Simulation summary

Task: estimate the HSE06 result for a Si vacancy with added H near the interface of nitrided SiO2 on 4H-SiC(11-20) (2.2 Å into the 4H-SiC from interface 1) (remark: one site in one model; the passivant doesn't stay bonded at the defect; the defect moves or rebonds away from this site; includes a wider rearrangement of the stack; its depth differs with its charge; a broken-symmetry spin state; this method missed its lab check).
Answer: thermodynamic transition level ε(+2/0) relative to the 4H-SiC valence band maximum 0.94 eV